DFT results

r²SCAN gives Ti2Si3As (space group Cmcm) a net moment of 0.0 μB per atom.